Computed values

AgCu3Zn4 (space group P4/mmm), +0.75% uniaxial strain along [001] / DFT (LDA) / density of states within about 0.2 eV of the Fermi level: 0.250 states/eV per atom / energy relative to the unstrained cell: 0.148 meV/atom / uniaxial stress, positive in tension: 0.396 GPa
La₄O₃ (space group I4/mmm, #139), -0.5% (001) biaxial strain / DFT-r2SCAN / density of states within about 0.2 eV of the Fermi level: 0.630 states/eV per atom / energy relative to the unstrained cell: 0.511 meV/atom / mean in-plane stress, positive in tension: -0.962 GPa
Co₃Pt (space group P-6m2, #187) / mBEEF / density of states within about 0.2 eV of the Fermi level: 0.686 states/eV per atom / mean Fermi velocity: 4.125 10⁵ m/s / spin polarisation near the Fermi level: -57.58 % / largest spin moment on one atom: 1.913 μB
MoCu₅ (space group P-62m, #189), with the lattice vectors of MoPd₅ / MS-B86bl / density of states within about 0.2 eV of the Fermi level: 0.650 states/eV per atom
SrAgSn (space group P-62m, #189) / DFT-HSE06 / density of states within about 0.2 eV of the Fermi level: 0.352 states/eV per atom
TiMo₂TaSi₄ (space group Pmm2, #25), +2.4% (100) biaxial strain / vdW-DF3-opt1 / density of states within about 0.2 eV of the Fermi level: 0.496 states/eV per atom
CoCuSn₃ (space group P6₃mc, #186) / vdW-DF-C09 / density of states within about 0.2 eV of the Fermi level: 0.439 states/eV per atom
Ni₄Co₂AuIn₃ (space group Pm, #6), -0.75% (001) biaxial strain / DFT-r2SCAN / density of states within about 0.2 eV of the Fermi level: 0.596 states/eV per atom / spin polarisation near the Fermi level: -28.54 % / largest spin moment on one atom: 2.058 μB